{"formula": "bare (110)-oriented molybdenum surface", "case": "surface Mo atom (bonded to 10 Mo, and to Hf of the adsorbate; level with the adsorbate-free surface's top heavy atom) beside the adsorbed product of the step Hf(NMe2)4 → Hf(NMe2)3* + NMe2*, at a coverage of 0.89/nm²", "xc": "RPBE ΔSCF on r²SCAN+rVV10 geometries", "remark": "its lab check passed, but had no case like this; the product may have lower forms", "core-level Mo 3d5/2 binding energy (from the Fermi level, calibrated to one measured line) [eV]": 227.53, "core-level Mo 3d5/2 binding-energy shift (relative to the substrate's own line) [eV]": -0.37}